First-principles data

Calculations on tetragonal W$_2$RuB$_2$ (space group P4/mnc, No. 128) with r²SCAN yield a mean Bader charge on tungsten atoms of 1.02 e, a mean Bader charge on ruthenium atoms of -0.41 e and a mean Bader charge on boron atoms of -0.81 e. Calculations on Sr3Ag2Ga4 (space group C2/m) with r²SCAN yield a modulus of elasticity in shear of 17.5 GPa, a Young's modulus of 44.7 GPa, a Poisson ratio (ν) of 0.28, a ρ$_{calc}$ of 5.50 g/cm^3, an inverse volume compressibility of 20.5 GPa and a universal elastic anisotropy index of 9.0. With r²SCAN+rVV10, we obtain for monoclinic C$_{11}$H$_{13}$NO$_2$ (space group C2, No. 5) an occupation n_2p per C atom of 2.8, a normalized first moment of the occupied C 2p projected density of states about the VBM of -4.84 eV, an occupation n_1s per H atom of 0.7, a normalized first moment of the occupied H 1s projected density of states about the VBM of -5.45 eV, an occupation n_2p per O atom of 4.8 and a normalized first moment of the occupied O 2p projected density of states about the VBM of -3.33 eV. Calculations on orthorhombic Sc$_4$C$_2$Sb (space group Cmcm, No. 63) with r²SCAN yield a stiffness matrix element C$_{44}$ of 71.4 GPa, a stiffness matrix element C$_{55}$ of 90.7 GPa and a stiffness matrix element C$_{66}$ of 85.6 GPa. Calculations on orthorhombic CaIr$_2$Al$_{10}$ (space group Cmcm, No. 63) with r²SCAN yield a reflectance at 450 nm of 63 %, a reflectance at 550 nm of 61 %, a reflectance at 633 nm of 60 % and a reflectance at 650 nm of 60 %. With r²SCAN, we obtain for orthorhombic Au$_2$ZnIn$_2$ (space group Pmmn, No. 59) a calculated E$_g$ of 0.0 eV. With r²SCAN, we obtain for monoclinic La$_2$LuRhO$_6$ (space group P2$_1$/c, No. 14) a size of the Lu NMR quadrupolar coupling C$_Q$ of 177 MHz, a highest Lu NQR frequency of 35.7 MHz, a V$_{zz}$(Rh) of 1.47 ×10²¹ V/m² and an EFG asymmetry parameter η at the Rh site of 0.80. With r²SCAN, we obtain for orthorhombic YCu$_2$Ga$_5$ (space group Immm, No. 71) a mean Bader charge on yttrium atoms of 1.70 e, a mean Bader charge on copper atoms of -0.56 e and a mean Bader charge on gallium atoms of -0.11 e. With r²SCAN, we obtain for hexagonal Ti$_3$FeAl$_3$Si$_2$ (space group P$\bar{6}$2m, No. 189) a DOS(E$_F$) of 0.58 per eV per atom. With r²SCAN, we obtain for Cd2Nb2O7 (space group Fd-3m) an energy above the hull (EAH) of 13 meV atom⁻¹, a cohesive energy (E$_{coh}$) of 5.52 eV per atom and a ρ$_{calc}$ of 6.19 g/cm^3. When it is measured, the density is 6.28 g/cm³ (cubic, 298 K). Calculations on rhombohedral La$_2$IrBr (space group R$\bar{3}$m, No. 166) with r²SCAN+rVV10 yield a nearest-neighbour La–Ir distance of 2.86 angstrom and a nearest-neighbour La–Br distance of 3.37 angstrom. With r²SCAN, we obtain for cubic NiRh$_2$Te$_4$ (space group Fd$\bar{3}$m, No. 227) a bare intraband plasma frequency ħω_p of 1.92 eV, a lowest volume plasmon energy E$_p$ of 18.01 eV, a percentage of solar radiation absorbed by an opaque slab of 47 %, a daylight transmittance of a 10 nm film of 25 % and an average interband dielectric loss factor ε″ over the 800–2500 nm band of 38. With r²SCAN, we obtain for monoclinic RaLaZnRuO$_6$ (space group Cm, No. 8) a calculated E$_g$ of 1.4 eV. With r²SCAN shifted to the HSE06 gap, we obtain for BaNb2O6 (space group C2221) a refractive index n along [100] at λ = 589 nm of 2.26, a n (E ∥ b, λ = 589 nm) of 2.25 and a refractive index along the c axis at 589 nm of 2.17. With r²SCAN, we obtain for trigonal YAg$_3$Zn$_8$ (space group P3m1, No. 156) a ρλ along the worst axis of 18.5 ×10⁻¹⁶ Ω m². With r²SCAN, we obtain for rhombohedral SrSnF$_6$ (space group R$\bar{3}$m, No. 166) an energy above the hull (EAH) of 23 meV atom⁻¹, a cohesive energy (E$_{coh}$) of 4.60 eV per atom, a ρ$_{calc}$ of 4.84 g/cm^3 and a formation enthalpy with spin-orbit coupling of -3.308 eV per atom.